Computed values

V_As–Cl complex near the interface of Al2O3 with As-terminated In0.5Ga0.5As(001), depth 1.1 Å in the In0.5Ga0.5As, upper As-terminated (001) face against Al2O3, interface 1
functional: TASK
remark: one site in one model; a metastable level in HSE06; the same calculation in HSE06 missed its lab check
transition level above valence band of In0.5Ga0.5As (+2/+1): 0.72 eV